Simulation summary

- Tl₂Hg₃Te₄ (space group C2/c), (101) facet: r²SCAN+rVV10 γ_surf 0.35 J m-2
- CuGe₂As₃ (space group Cc), (100) facet: DFT (PBEsol) γ_surf 0.73 J m-2